- BaSrSn2N4 (I-4): hybrid DFT (HSE06) calculated band gap 2.37 eV
- CoZrSi2 (Immm, no. 71), Nb-for-Zr substitution (14-fold site), 1 in every 8 substituted: DFT (r2SCAN) density of states within about 0.4 eV of the Fermi level 0.355 states/eV per atom
- InSnAuSe3(010) surface (Cmcm, no. 63), film thickness 13.9 Å: HISS+SOC electron affinity 3.77 eV
- SnGd3O (C222, no. 21), Si-for-Sn substitution, 1 in every 6 substituted: DFT (r2SCAN) density of states within about 0.4 eV of the Fermi level 0.692 states/eV per atom, spin polarisation near the Fermi level -0.15 %, net spin moment of the cell 0.257 μB, largest spin moment on one atom 7.138 μB
- BiSc6Se3(010) surface (P2_1/m, no. 11), film thickness 5.8 Å: DFT (PBEsol) surface energy 1.00 J/m²
- RbCs3TeSSe4 (Cm, no. 8): DFT (r2SCAN) mean electron effective mass 0.53 electron masses
- CuSbS (Pnma, no. 62), Bi-for-Sb substitution, 1 in every 8 substituted: hybrid DFT (HSE06) calculated widest gap near the Fermi level 0.691 eV, calculated gap between filled and empty levels 0.691 eV
- famatinite Cu3SbS4 (I-42m), Se substituting for Sb, 1 in 4: SOGGA11 (remark: doubtful: it includes the strain energy of another functional's geometry) substitution energy 1.87 eV
- ZnSnGe2O6(001) surface (C2/c, no. 15), film thickness 10.6 Å: MACE-MPA-0 (machine-learned potential) surface energy 0.48 J/m²
- GaPtSr (P6_3/mmc, no. 194): DFT (r2SCAN) density of states within about 0.4 eV of the Fermi level 0.552 states/eV per atom
- ZnCd3Se3Te(010) surface (Cm, no. 8), film thickness 6.4 Å: DFT (PBEsol) electron affinity 3.91 eV
- Cu3Pt5 (R-3m, no. 166), neutral Cu vacancy defect, 32-atom simulation cell: WC density of states within about 0.4 eV of the Fermi level 0.817 states/eV per atom
- AlAu2Zr3 (I4_1/amd, no. 141): AM05 calculated gap between filled and empty levels 0.000 eV
- AlNi8RhLa2 (Cmmm, no. 65): DFT (r2SCAN) density of states within about 0.4 eV of the Fermi level 0.933 states/eV per atom
- RuTi4 (R-3m, no. 166): HSE03 density of states within about 0.2 eV of the Fermi level 0.612 states/eV per atom
- AlHf4P (I422, no. 97): DFT (r2SCAN) lattice constant a 6.589 Å, lattice constant c 5.184 Å